DFT results

* AuSn2 (space group I4/mmm), -3.6% biaxial strain in the (001) plane, other dimensions held: revPBE calculated bandgap 0.0 eV; vs experiment: unstrained AuSn2 (Pbca): band gap 0 eV (a metal, no gap)
* carbon (C) (space group Fd-3m): GW (G0W0 from PBE) calculated bandgap 5.5 eV; vs experiment: band gap 5.5 eV (diamond, bulk)
* HfSnSe2S2, two-dimensional crystal: DFT-PBE calculated bandgap 0.0 eV
* Hf3Zr2S10 (space group P-3m1), +1.5% shear strain between [1-100] and [11-20]: PBE+D3(BJ) calculated bandgap 0.7 eV
* AlBAs2 (space group R3m), uniaxial [1-100] strain of +2.4%: HSE06@PBE calculated bandgap 1.0 eV
* minrecordite CaZnC2O6: DFT-PBEsol calculated bandgap 4.0 eV
* Ge6SeTe5 (space group Cm), +2% (001) biaxial strain: HSE06@PBE calculated bandgap 0.6 eV
* SiGa (space group I-4m2), fixed SiSn cell: DFT-r2SCAN calculated bandgap 0.0 eV
* zirconium(III) chloride (ZrCl3) (space group P63/mcm), +1.6% (0001) biaxial strain: LDA (VWN) calculated bandgap 0.0 eV
* Ta3Nb3V2N8 (space group P3m1), -0.8% biaxial strain in the (0001) plane: DFT-PBEsol calculated bandgap 0.0 eV
* MnMoCN (space group P-6m2): DFT-PBE calculated bandgap 0.0 eV
* AsInS2Te (space group Imm2), fixed ScInS2Te cell: DFT-HSE06 calculated bandgap 1.0 eV
* TiMoS4 (space group P-6m2), fixed MoWS4 cell: LDA (VWN) calculated bandgap 0.0 eV
* CsCdAs3O6 (space group R3): DFT-r2SCAN calculated bandgap 3.0 eV
* bismuth triselenide (Bi2Se3), two-dimensional crystal: HSE06@PBE calculated bandgap 1.4 eV
* barium monogermanide (BaGe) (space group Cmcm): DFT-PBE calculated bandgap 0.0 eV